With ωB97X-D3(BJ), we obtain for the MoClF₃ + HF → MoF₄ + HCl TS (protolysis, gas phase) (reaction path with spin multiplicity 3) a distance between the H and Cl atoms of the bond being made of 1.70 Å and a Mayer bond order between the bond-forming H and Cl atoms of 0.35.

With ωB97X-D3(BJ), we obtain for the reactant complex of the gas-phase protolysis YCl3 + CH3CH(CH3)OH → Y(CH3CH(CH3)O)Cl2 + HCl (singlet) a H-Cl bond distance (bond that forms during the reaction) of 3.11 Å and a Mayer bond order of the H–Cl bond formed in the reaction of 0.00.

With ωB97X-D3(BJ), we obtain for the BCl(OCH₃)₂ + CH₃OH → B(OCH₃)₃ + HCl TS (protolysis, gas phase) (via the spin-singlet route) a distance between the H and Cl atoms of the bond being made of 1.82 Å and a Mayer bond order between the bond-forming H and Cl atoms of 0.32.

With ωB97X-D3(BJ), we obtain for the post-reaction complex of the gas-phase protolysis GeCl₂(NH₂)₂ + NH₃ → GeCl(NH₂)₃ + HCl (singlet spin state) a H-Cl bond distance (bond that forms during the reaction) of 1.35 Å and a Mayer bond order of the H–Cl bond formed in the reaction of 0.83.

With ωB97X-D3(BJ), we obtain for the transition state for the protolysis reaction VCl₄ + CH₃CH(CH₃)OH → V(CH₃CH(CH₃)O)Cl₃ + HCl in the gas phase (on the doublet potential energy surface) a distance between the H and Cl atoms of the bond being made of 1.49 Å and a Mayer bond order between the bond-forming H and Cl atoms of 0.58.

Calculations on the transition state of the gas-phase protolysis SiCl2F2 + HF → SiClF3 + HCl (singlet path) with ωB97X-D3(BJ) yield a distance between the H and Cl atoms of the bond being made of 1.47 Å and a Mayer bond order between the bond-forming H and Cl atoms of 0.58.

Calculations on the pre-reactive complex in the gas-phase reaction of WCl₅ with SiH₃OH to give W(OSiH₃)Cl₄ and HCl (doublet; second reactant: a molecular model of a lone silanol, in its smallest model; surface modeled: silica) with ωB97X-D3(BJ) yield a H-Cl bond distance (bond that forms during the reaction) of 2.74 Å and a Mayer bond order of the H–Cl bond formed in the reaction of 0.00.

With ωB97X-D3(BJ), we obtain for the gas-phase adduct of Sc(OH)Cl₂ with H₂O preceding protonolysis to Sc(OH)₂Cl and HCl (singlet spin state) a H-Cl bond distance (bond that forms during the reaction) of 2.96 Å and a Mayer bond order of the H–Cl bond formed in the reaction of 0.00.

With ωB97X-D3(BJ), we obtain for the transition state of the gas-phase protolysis CrO2Cl2 + (CH3)2NNH2 → CrO2(CH3N(CH3)NH)Cl + HCl (via the spin-singlet route) a distance between the H and Cl atoms of the bond being made of 1.80 Å and a Mayer bond order between the bond-forming H and Cl atoms of 0.37.